{"compound": "orthorhombic ZrTe5", "space_group": "Cmcm", "system": "Co_{Zr} defect, 1 out of 6", "method": "DFT-HSE06", "remark": "doubtful: it includes the strain energy of another functional's geometry", "substitution energy [eV]": 4.29}